Calculated properties

PBEsol gives the band of the O-H stretch of hydrogen-bonded OH bonded to Si (the higher in wavenumber of 2 such; 2 modes per cell) at the reacting site before the step O-H* + (O)2Hf(C5H5)(NMe2)* → (O)3Hf(C5H5)* + HNMe2 (earlier: HfCp(NMe2)3 binds at O-H and loses NMe2 as HNMe2, then the grafted group loses NMe2 as HNMe2 to another O-H) on amorphous SiO2 with 4.1 OH per nm² (1.5 nm² cell) (remark: not checked against measurements; one small patch, and a learned potential made the glass; rough, from few k-points) an in-plane IR intensity per cell (x + y) of 2400 km/mol.